Simulation summary

Q: What does r²SCAN give for ErRu2Ge2 [I4/mmm, tetragonal]?
A: The rms displacement at 298 K (Er, c) is 0.103 Å, the rms displacement at 298 K (Er, perpendicular to c) is 0.089 Å, the rms displacement at 298 K (Ru, c) is 0.079 Å, the rms displacement at 298 K (Ru, perpendicular to c) is 0.062 Å, the rms displacement at 298 K (Ge, c) is 0.073 Å and the rms displacement at 298 K (Ge, perpendicular to c) is 0.070 Å.

Task: estimate the r²SCAN result for hexagonal delafossite copper scandium oxide.
Answer: band edge's slope at 300 K (conduction edge at a fixed lattice) -0.34 meV/K, band edge's zero point shift (conduction edge at a fixed lattice) -126 meV and band edge's shift at 300 K (conduction edge at a fixed lattice) -193 meV

Task: estimate the r2SCAN + SOC result for AgRh(SO4)2 [C2/m, monoclinic].
Answer: undoped Seebeck coefficient with scattering by density of states (900 K) -49 μV/K

Task: estimate the r2SCAN+rVV10 result for WMoS4 [P-6m2, hexagonal] (remark: without LO-TO splitting).
Answer: highest zone-center phonon frequency 472 cm⁻¹

Task: estimate the r2SCAN+rVV10 result for Ba2ZnP2 [Ibam, orthorhombic].
Answer: volume 28.2 Å³ per atom

Q: What does r2SCAN+rVV10 give for ZnIn2TeS3 [P2/m, monoclinic] (at T = 300 K)?
A: The lattice thermal conductivity is 4.2 W/(m K), the isotopically pure lattice thermal conductivity is 4.2 W/(m K), the lattice thermal conductivity in 100 nm grains is 2.4 W/(m K), the lattice thermal diffusivity is 2.7 mm²/s, the isochoric heat capacity is 1.52 MJ/(m³ K) and the heat capacity weighted anharmonic linewidth percent of frequency is 2.1.

Q: What does r²SCAN give for Cu2MgSiSe3S [Cm, monoclinic]?
A: The formation energy is -0.69 eV per atom.

Task: estimate the r2SCAN + SOC result for holes in BaGaAsO [P63mc].
Answer: highest power factor over relaxation time (with a coefficient of at least 100 microvolt per K, 300 K) 4.1 ×10¹⁰ W/(m K² s)

Task: estimate the r2SCAN + SOC result for electrons as charge carriers in Zn3O(SO4)2 (zinc oxysulfate) [Cmcm, orthorhombic].
Answer: highest power factor over relaxation time (300 K) 2.8 ×10¹⁰ W/(m K² s), highest power factor over relaxation time (600 K) 7.8 ×10¹⁰ W/(m K² s) and highest power factor over relaxation time (900 K) 14 ×10¹⁰ W/(m K² s)

Task: estimate the r²SCAN result for BaSr2O3 [P-3m1, trigonal].
Answer: Frohlich mass (hole) 1.9 m_e and Frohlich mass (electron) 0.59 m_e

Task: estimate the r²SCAN result for Ca4TbO(BO3)3 (terbium calcium oxyborate) [Cm, monoclinic] (remark: signs depend on the cell's orientation).
Answer: Pockels coefficient (r53) 0.81 pm/V, Pockels coefficient (r13) 0.73 pm/V, Pockels coefficient (r23) -0.66 pm/V and Pockels coefficient (r51) 0.42 pm/V

Task: estimate the HSE06 + SOC result for hole transport in CaTi2O5 [Pbam, orthorhombic].
Answer: Seebeck coefficient at 900 K (doping 1e+18 per cm³) 846 μV/K, Seebeck coefficient at 900 K (doping 1e+19 per cm³) 648 μV/K, Seebeck coefficient at 900 K (doping 1e+20 per cm³) 450 μV/K and Seebeck coefficient at 900 K (doping 1e+21 per cm³) 252 μV/K

Q: What does r2SCAN+rVV10 give for Ba4TeSeS2 [P2/m, monoclinic]?
A: The vibrational free energy (50 K) is 19 meV/atom, the vibrational free energy (100 K) is 12 meV/atom, the vibrational free energy (200 K) is -16 meV/atom, the vibrational free energy (298 K) is -55 meV/atom, the vibrational free energy (600 K) is -221 meV/atom and the vibrational free energy (1000 K) is -501 meV/atom.

Q: What does r2SCAN+U give for Mg30NiFeO32 [P4/mmm, tetragonal] (at T = 600 K)?
A: The median free path (heat carriers) is 80 nm, the median speed (heat carriers) is 5.9 km/s and the median lifetime (heat carriers) is 13 ps.

Task: estimate the r2SCAN + SOC result for La4N2Te2S [C2/m, monoclinic] (remark: The undoped crystal's own electrons and holes change the coefficient by 10 μV/K or more up to 10¹⁹ per cm³ at 900 K, and the second set's often at heavier doping and lower temperature too. Those values hang on the gap, and on giving electrons and holes the same relaxation time. r2SCAN usually makes a gap too narrow. HSE06 gives these bands a gap of 1.10 eV).
Answer: undoped conductivity over relaxation time (best conducting, 600 K) 0.0042 ×10¹⁸ per Ω m s, undoped conductivity over relaxation time (best conducting, 900 K) 0.10 ×10¹⁸ per Ω m s, undoped conductivity over relaxation time (second, 600 K) 0.0038 ×10¹⁸ per Ω m s, undoped conductivity over relaxation time (second, 900 K) 0.072 ×10¹⁸ per Ω m s, undoped conductivity over relaxation time (third, 600 K) 0.0023 ×10¹⁸ per Ω m s and undoped conductivity over relaxation time (third, 900 K) 0.043 ×10¹⁸ per Ω m s

Q: What does r2SCAN+U give for BaCo2(PO4)2 [R-3, rhombohedral] (at T = 300 K)?
A: The lattice thermal conductivity within one 100 nm grain (a) is 3.8 W/(m K), the lattice thermal conductivity within one 100 nm grain (b) is 3.8 W/(m K) and the lattice thermal conductivity within one 100 nm grain (c) is 1.4 W/(m K).

Q: What does r2SCAN+U give for double perovskite Ca2CoReO6?
A: The rms displacement along one axis at 298 K (Ca) is 0.085 Å, the rms displacement along one axis at 298 K (Co) is 0.070 Å, the rms displacement along one axis at 298 K (Re) is 0.057 Å and the rms displacement along one axis at 298 K (O) is 0.083 Å.

Q: What does r2SCAN + SOC give for electrons as charge carriers in Ba5In4Te4S7 [Imm2, orthorhombic]?
A: The Seebeck coefficient at 900 K (doping 1e+18 per cm³) is -516 μV/K, the Seebeck coefficient at 900 K (doping 1e+19 per cm³) is -323 μV/K and the Seebeck coefficient at 900 K (doping 1e+20 per cm³) is -168 μV/K.

Q: What does r2SCAN+rVV10 give for BaLaCuSe3 [Pnma]?
A: The mean on site force constant (Ba) is 65 N/m, the mean on site force constant (La) is 123 N/m, the mean on site force constant (Cu) is 48 N/m and the mean on site force constant (Se) is 92 N/m.

Q: What does r²SCAN give for PdSeO3 (palladium selenite) [Pnma, orthorhombic] (at T = 600 K)?
A: The cubic forces at classical thermal displacements percent of harmonic is 23, the four phonon percent of heat carrying phonons scattering is 25 and the tunnelling percent of conductivity is 12.

Task: estimate the HSE06 + SOC result for hole transport in LiIn(IO3)4 [P-1, triclinic].
Answer: Seebeck coefficient at 600 K (doping 1e+18 per cm³) 746 μV/K, Seebeck coefficient at 600 K (doping 1e+19 per cm³) 548 μV/K, Seebeck coefficient at 600 K (doping 1e+20 per cm³) 350 μV/K and Seebeck coefficient at 600 K (doping 1e+21 per cm³) 161 μV/K

Q: What does r²SCAN give for Tm2NiAs2 [P6_3/mmc, hexagonal]?
A: The formation energy is -1.40 eV per atom.

Task: estimate the r2SCAN+U result for Co2(OH)3Br (cobalt hydroxybromide) [C2/m, monoclinic] (at T = 300 K).
Answer: frequency below which heat is carried in 100 nm grains (50%) 65 cm-1 and frequency below which heat is carried in 100 nm grains (90%) 140 cm-1

Task: estimate the r²SCAN result for SrGaGe [P6_3/mmc, hexagonal].
Answer: superconducting gap 0.55 meV, gap spread 38 %, London penetration depth 91 nm, coherence length 100 nm, Sommerfeld coefficient with phonon enhancement 4.2 mJ/(K² mol of formula units) and states of both spins at Fermi level 0.34 per eV per atom